The recoil ejection of Cl from the surface of HCl-treated Si(111) (starting termination of one H per top Si, uptake of 0.9 HCl per nm²) (PKA: Cl with 1 Cl–Si bond to the surface, depth from topmost atom: 0.15 Å, E<sub>PKA</sub> = 4.902 eV, direction: outward normal, cell: 1.15 nm², temperature: 0 K, one trajectory) was studied in r2SCAN molecular dynamics, where its local magnetic moment in the atomic spheres of the Cl at 10.28 fs equals 0.00 μB, its local magnetic moment in the atomic spheres of the Cl at 22.81 fs equals 0.00 μB, its local magnetic moment in the atomic spheres of the Cl at 38.21 fs equals 0.00 μB, its local magnetic moment in the atomic spheres of the Cl at 55.81 fs equals 0.36 μB and its local magnetic moment in the atomic spheres of the Cl at 80.01 fs equals 0.43 μB.
Within r2SCAN molecular dynamics, the recoil ejection of Cl from the surface of initially adsorbate-free Cu(110) slab with Cl added at an areal density of 2.8 nm⁻² (PKA: outermost Cl with 2 Cl–Cu bonds to the surface, E<sub>PKA</sub> = 4.061 eV, direction: outward normal, cell: 0.72 nm², temperature: 0 K, one trajectory) is found to have a local magnetic moment in the atomic spheres of the Cl at 13 fs of 0.00 μB, a local magnetic moment in the atomic spheres of the Cl at 24.46 fs of 0.00 μB, a local magnetic moment in the atomic spheres of the Cl at 41.22 fs of 0.00 μB, a local magnetic moment in the atomic spheres of the Cl at 62.52 fs of 0.00 μB, a local magnetic moment in the atomic spheres of the Cl at 84.13 fs of 0.00 μB and a local magnetic moment in the atomic spheres of the Cl at 115.39 fs of 0.00 μB.
Within r2SCAN molecular dynamics, the recoil ejection of Cl from the surface of Si0.5Ge0.5(100)-(2×1), with one H on each dimer atom, then modified (added HCl: 1.6 per nm²) (kick along the outward normal to the Cl atom, which has 1 Cl-Si bond to the surface and is outermost, 1.22 nm² cell at 0 K, one trajectory after a recoil of 4.934 eV) is found to have a local magnetic moment in the atomic spheres of the Cl at 10.24 fs of 0.00 μB, a local magnetic moment in the atomic spheres of the Cl at 22.65 fs of 0.00 μB, a local magnetic moment in the atomic spheres of the Cl at 38.05 fs of 0.00 μB, a local magnetic moment in the atomic spheres of the Cl at 55.65 fs of 0.33 μB and a local magnetic moment in the atomic spheres of the Cl at 77.65 fs of 0.43 μB.
The recoil ejection of Cl from the surface of initially bare TiN(100), then modified (N replaced by 3 Cl: 2.8 per nm²) (PKA: outermost Cl with 2 Cl–Ti bonds to the surface, E<sub>PKA</sub> = 6.832 eV, direction: outward normal, cell: 0.71 nm², temperature: 0 K, one trajectory) was studied in r2SCAN molecular dynamics (remark: the fragment may still share charge with the slab where its flight was stopped), where its local magnetic moment in the atomic spheres of the Cl at 8.76 fs equals 0.00 μB, its local magnetic moment in the atomic spheres of the Cl at 18.16 fs equals 0.00 μB, its local magnetic moment in the atomic spheres of the Cl at 26.5 fs equals 0.00 μB, its local magnetic moment in the atomic spheres of the Cl at 37.27 fs equals 0.00 μB, its local magnetic moment in the atomic spheres of the Cl at 48.99 fs equals 0.00 μB and its local magnetic moment in the atomic spheres of the Cl at 61.76 fs equals 0.11 μB.
The recoil ejection of Cl from the surface of α-cristobalite SiO2(101) with 4.9 single silanols per nm², then modified (added HCl: 1.2 per nm²) (kick along the outward normal to the Cl atom, which has no covalent bonds to the surface and is outermost, 1.63 nm² cell at 0 K, one trajectory after a recoil of 6.161 eV) was studied in r2SCAN molecular dynamics, where its local magnetic moment in the atomic spheres of the Cl at 8.8 fs equals 0.00 μB, its local magnetic moment in the atomic spheres of the Cl at 19.3 fs equals 0.00 μB, its local magnetic moment in the atomic spheres of the Cl at 28.3 fs equals 0.00 μB, its local magnetic moment in the atomic spheres of the Cl at 38.8 fs equals 0.00 μB, its local magnetic moment in the atomic spheres of the Cl at 49.3 fs equals 0.00 μB and its local magnetic moment in the atomic spheres of the Cl at 61.3 fs equals 0.00 μB.
Within r2SCAN molecular dynamics, the recoil ejection of Cl from the surface of initially bare Mo(110), then modified (added Cl: 3.6 per nm²) (kick along the outward normal to the Cl atom, which has 3 Cl-Mo bonds to the surface and is outermost, 0.84 nm² cell at 0 K, one trajectory after a recoil of 4.735 eV) is found to have a local magnetic moment in the atomic spheres of the Cl at 10.29 fs of 0.00 μB, a local magnetic moment in the atomic spheres of the Cl at 22.45 fs of 0.00 μB, a local magnetic moment in the atomic spheres of the Cl at 36.83 fs of 0.00 μB, a local magnetic moment in the atomic spheres of the Cl at 51.08 fs of 0.00 μB, a local magnetic moment in the atomic spheres of the Cl at 71.48 fs of 0.00 μB and a local magnetic moment in the atomic spheres of the Cl at 95.55 fs of 0.00 μB.
The recoil ejection of Cl from the surface of hydroxylated monoclinic HfO2(-111), with 2.3 terminal OH and 2.3 bridging OH per nm², then modified (OH replaced by Cl: 3.1 per nm²) (1.31 nm² slab at 0 K, Cl launched at 6.889 eV along the outward normal from 0.28 Å below the top atom, 2 bonds to substrate Hf, single run) was studied in r2SCAN molecular dynamics (remark: the fragment may still share charge with the slab where its flight was stopped), where its local magnetic moment in the atomic spheres of the Cl at 8.75 fs equals 0.00 μB, its local magnetic moment in the atomic spheres of the Cl at 17.75 fs equals 0.00 μB, its local magnetic moment in the atomic spheres of the Cl at 28.25 fs equals 0.00 μB, its local magnetic moment in the atomic spheres of the Cl at 38.75 fs equals 0.00 μB, its local magnetic moment in the atomic spheres of the Cl at 52.25 fs equals 0.00 μB and its local magnetic moment in the atomic spheres of the Cl at 65.75 fs equals 0.00 μB.